Within HSE06 on r2SCAN+rVV10 geometries, a slab model of the orthorhombic Pca21 ZrO2 (011) surface (free-standing, 8 cation layers) (polar axis ∥ c, O→N substitution on the (+) face and H⁺ added on the (−) face, 1 each per cell (38 Å²)) (remark: not checked against measurements; sensitive to the arrangement of H; the k-mesh can miss a band edge) is found to have an ionisation energy (polarization's positive face) of 6.49 eV, an ionisation energy (polarization's negative face) of 6.22 eV, an electron affinity (polarization's positive face) of 1.83 eV, an electron affinity (polarization's negative face) of 1.57 eV and a computed band gap (counting any surface states) of 4.65 eV.

a slab model of the orthorhombic Pca21 HfO2 (111) surface (free-standing, 6 cation layers) (polar axis along c, clean surfaces) was studied in one-shot HSE06 on r2SCAN+rVV10 orbitals and geometries (remark: not checked against measurements; the k-mesh can miss a band edge), where its ionisation energy (polarization's positive face) equals 5.28 eV, its ionisation energy (polarization's negative face) equals 7.99 eV, its electron affinity (polarization's positive face) equals 1.77 eV, its electron affinity (polarization's negative face) equals 4.48 eV and its computed band gap (counting any surface states) equals 3.51 eV.

Within r2SCAN+rVV10, a slab model of the orthorhombic Pca21 Hf0.5Zr0.5O2 (100) surface (free-standing, 6 cation layers) (spontaneous polarization along c, Hf/Zr/Hf/Zr plane sequence, top and bottom surfaces each with 3 H2O added per 26 Å²) (remark: the same calculation in HSE06 missed its lab check; some molecules are loosely bound and turn easily; sensitive to the arrangement of H; the k-mesh can miss a band edge) is found to have an ionisation energy (from the bulk band edge, polarization's positive face) of 5.25 eV and an ionisation energy (from the bulk band edge, polarization's negative face) of 6.55 eV.